First-principles data

| formula | case | functional | remark | Ni-N distance in the transition state (breaking bond) [Å] | magnitude of the transition state's imaginary frequency (rigid slab) [cm-1] | net Bader charge on the adsorbate in the transition state [e] | zero-point correction to the forward barrier [eV] |
|---|---|---|---|---|---|---|---|
| reaction Ni(iPr-amd)2* → Ni(iPr-amd)* + iPr-amd* on Al/Ni-terminated NiAl(110) precovered with 21.9 Ni per nm² | 1.64 nm² cell, iPr-amd: N,N'-diisopropylacetamidinate | rev-vdW-DF2 | the barrier may be far too high, as the path may not begin at the reactant's lowest pose; the surface itself rearranges; the program warned about an electronic state | 2.43 | 38 | -0.46 | 0.02 |